Computed values

hybrid DFT (HSE06) gives the O 1s core level of SrTa4O11 [P6_322, no. 182] a binding energy from the valence band top of 526.43 eV.
DFT (r2SCAN) predicts that the O 1s core level of perovskite YGaO3 [Pnma] (reference: IrO2, in space group 136) has a binding energy from the valence band top of 527.77 eV, a binding energy shift of -2.23 eV, an initial state part of the shift of -3.92 eV and a screening part of the shift of 1.69 eV.
DFT (r2SCAN) predicts that the P 2p core level of Ga3AlP4 [P-43m] (reference: CoP, in space group 62) has a binding energy from the valence band top of 127.74 eV, a binding energy shift of -1.76 eV, an initial state part of the shift of -2.31 eV and a screening part of the shift of 0.55 eV.
hybrid DFT (HSE06) gives the Ga 2p3/2 core level of ordered In1.5Ga0.5O3 [Ia-3, no. 206] a binding energy from the valence band top of 1111.93 eV.
hybrid DFT (HSE06) gives the Al 2p3/2 core level of ordered Ga0.125Al0.875N [Cm, no. 8] a binding energy from the valence band top of 70.88 eV.
DFT (r2SCAN) predicts that the O 1s core level of Y6WO12 [R-3, no. 148] (reference: IrO2, in space group 136) has a binding energy from the valence band top of 527.71 eV, a binding energy shift of -2.29 eV, an initial state part of the shift of -3.84 eV and a screening part of the shift of 1.55 eV.
DFT (r2SCAN) predicts that the Se 3d core level of α-GeSe (reference: 2H-NbSe2, in space group 194) has a binding energy from the valence band top of 53.78 eV, a binding energy shift of 0.68 eV, an initial state part of the shift of 0.44 eV and a screening part of the shift of 0.23 eV.
hybrid DFT (HSE06) predicts that the Ta 4f7/2 core level of AlTaO4 [C2/m, no. 12] has a binding energy from the valence band top of 22.59 eV.
DFT (r2SCAN) predicts that the Zn 2p core level of CdZn4Te4Se [Imm2, no. 44] (reference: zinc, in space group 194) has a binding energy from the valence band top of 1021.56 eV, a binding energy shift of -0.24 eV, an initial state part of the shift of -1.17 eV and a screening part of the shift of 0.93 eV.
DFT (r2SCAN) predicts that the O 1s core level of zircon-type ZrSiO4 (reference: IrO2, in space group 136) has a binding energy from the valence band top of 528.53 eV, a binding energy shift of -1.47 eV, an initial state part of the shift of -3.67 eV and a screening part of the shift of 2.20 eV.
hybrid DFT (HSE06) gives the Se 3d5/2 core level of Cu2ZnSiSe4 [Pmn21] a binding energy from the valence band top of 53.59 eV.
hybrid DFT (HSE06) predicts that the Sc 2p3/2 core level of monoclinic perovskite BiScO3 has a binding energy from the valence band top of 398.11 eV.
hybrid DFT (HSE06) predicts that the Ba 3d5/2 core level of Ba4In6O13 [Iba2, no. 45] has a binding energy from the valence band top of 774.05 eV.
hybrid DFT (HSE06) predicts that the Sb 3d5/2 core level of byströmite (MgSb2O6) has a binding energy from the valence band top of 525.29 eV.
DFT (r2SCAN) gives the O 1s core level of fergusonite LuNbO4 [C2/c, no. 15] (reference: IrO2, in space group 136) a binding energy from the valence band top of 527.91 eV, a binding energy shift of -2.09 eV, an initial state part of the shift of -3.52 eV and a screening part of the shift of 1.43 eV.
DFT (r2SCAN) gives the O 1s core level of scheelite-type BaWO4 [I41/a] (reference: IrO2, in space group 136) a binding energy from the valence band top of 527.94 eV, a binding energy shift of -2.06 eV, an initial state part of the shift of -3.74 eV and a screening part of the shift of 1.68 eV.
DFT (r2SCAN) gives the O 1s core level of Li2O [Fm-3m, no. 225] (reference: IrO2, in space group 136) a binding energy from the valence band top of 528.03 eV, a binding energy shift of -1.97 eV, an initial state part of the shift of -4.48 eV and a screening part of the shift of 2.51 eV.
DFT (r2SCAN) predicts that the O 1s core level of Sc6WO12 [R-3, no. 148] (reference: IrO2, in space group 136) has a binding energy from the valence band top of 527.65 eV, a binding energy shift of -2.35 eV, an initial state part of the shift of -3.79 eV and a screening part of the shift of 1.44 eV.
DFT (r2SCAN) gives the B 1s core level of BN [F-43m] (reference: ZrB2, in space group 191) a binding energy from the valence band top of 188.78 eV, a binding energy shift of 0.88 eV, an initial state part of the shift of -1.01 eV and a screening part of the shift of 1.90 eV.
hybrid DFT (HSE06) predicts that the S 2p3/2 core level of Ag4HgGe2S7 [Cc, no. 9] has a binding energy from the valence band top of 160.75 eV.
DFT (r2SCAN) predicts that the Mg 2p core level of Mg2GeO4 [Fd-3m, no. 227] (reference: magnesium, in space group 194) has a binding energy from the valence band top of 47.41 eV, a binding energy shift of -2.09 eV, an initial state part of the shift of -4.41 eV and a screening part of the shift of 2.31 eV.
DFT (r2SCAN) predicts that the Ge 3d core level of GeSe2 [Fdd2, no. 43] (reference: germanium, in space group 227) has a binding energy from the valence band top of 29.74 eV, a binding energy shift of 0.38 eV, an initial state part of the shift of 0.02 eV and a screening part of the shift of 0.36 eV.
DFT (r2SCAN) gives the Pd 3d core level of PdSe2 [C2/c] (reference: palladium, in space group 225) a binding energy from the valence band top of 336.36 eV, a binding energy shift of 1.28 eV, an initial state part of the shift of 0.48 eV and a screening part of the shift of 0.80 eV.
hybrid DFT (HSE06) gives the O 1s core level of SnTa2O6 [C2/c, no. 15] a binding energy from the valence band top of 528.32 eV.